First-principles data

r2SCAN meta-GGA gives the 3C polytype of SiC (F-43m) in which nitrogen substitutes for 0.926% of the carbon atoms (4.5×10²⁰ dopants per cm³) (neutral dopants arranged periodically, fixed undoped r2SCAN cell, without spin-orbit interaction) (remark: not checked against measurements) a number of free electrons per dopant of 1. ωB97M-V//r²SCAN+rVV10 gives the reaction O-H* + Ru(EtCp)(dmpd) → O-Ru(EtCp)* + Hdmpd (Ru(EtCp)(dmpd) = (2,4-dimethylpentadienyl)(ethylcyclopentadienyl)ruthenium) on a-Al2O3 (7.2 OH/nm²) (A = 1.11 nm² per cell) (remark: not checked against measurements; one patch of a glass that a learned potential made; the slab has a lower form) a reaction energy (from the separated reactants to the adsorbed products) of -0.33 eV, a reaction energy (from the separated reactants to the separated products) of 0.51 eV and a desorption energy of the gaseous product of 0.84 eV. HSE06 ΔSCF on r²SCAN geometries predicts that Ir replacing Si (IrSi) in quartz (silica) (space group P3221, No. 154) (charge +1, atom: Si with 4 O at 1.59 to 1.69 Å, 3.2 Å from the defect) (remark: such values missed their lab check; the frozen core may make Si's shifts 10 to 20% too large) has a core-level Si 2p binding-energy shift (relative to the perfect crystal) of 1.06 eV. r2SCAN meta-GGA predicts that Si dangling bond with two Si and one O back bonds near the interface of Si(001) with a HfO2/SiO2 stack (0.5 Å into the Si from interface 4, the lower (001) face of Si against SiO2, total charge 0, reaction: Si-H + H2O → Si-OH + H2) (remark: one path at one site in one model; more than one step, with one saddle converged; the products have a lower arrangement; only H's modes are counted; not checked against measurements) has a zero-point correction to the forward barrier (with hydrogen) of -0.148 eV, a zero-point correction to the forward barrier (with deuterium) of -0.105 eV, a zero-point correction to the reverse barrier (with hydrogen) of -0.026 eV, a zero-point correction to the reverse barrier (with deuterium) of -0.018 eV, a zero-point correction to the reaction energy (with hydrogen) of -0.122 eV and a zero-point correction to the reaction energy (with deuterium) of -0.087 eV.